First-principles data

Calculations on orthorhombic Cs$_2$Mn$_7$As$_4$Te$_2$ (Cmm2, No. 35) with r2SCAN+rVV10 yield a calculated smallest direct gap of 0.65 eV. With PBEsol, we obtain for monoclinic AgBS$_3$ (P2$_1$/c, No. 14) a density ρ of 3.77 g cm⁻³. Calculations on orthorhombic Y$_2$ReC$_2$ (Pnma, No. 62) with r²SCAN yield a magnetic moment per atom of 0.00 Bohr magnetons per atom. Calculations on rhombohedral Hg$_2$V$_3$F$_{12}$ (R-3m, No. 166) with the learned potential PET-OMATPES, at its own relaxed structure and not DFT's yield a V$_0$ (MLIP-relaxed structure) of 25.86 Å3/atom, a MLFF-predicted E$_{form}$ after MLFF relaxation of -2.727 eV per atom and a MLIP energy above competing phases (MLIP-relaxed structures) of 21 meV atom⁻¹. With r²SCAN, we obtain for tetragonal LaMg$_2$H$_7$ (P4$_1$2$_1$2, No. 92) an E$_f$ of -0.42 eV per atom. Calculations on shandite-type Rh$_3$Sn$_2$S$_2$ with r²SCAN yield a largest atom-resolved magnetic moment of 0.15 Bohr magnetons, a spontaneous magnetization of 0.05 T, an absolute DOS spin polarization at E$_F$ of 5 % and a FM stabilisation energy against the most favourable competing order of 3 meV per magnetic atom. Calculations on tetragonal Cs$_2$Rb$_2$KF$_5$ (P4$_2$/m, No. 84) with PBEsol yield a cell volume per atom of 23.2 Å3/atom. Calculations on cubic LuNbOs$_2$ (Fm-3m, No. 225) (no spin) with r²SCAN yield a density ρ of 15.88 g cm⁻³, a cohesive energy per atom of 7.10 eV per atom and a Fermi-level density of states of 0.13 per eV per atom.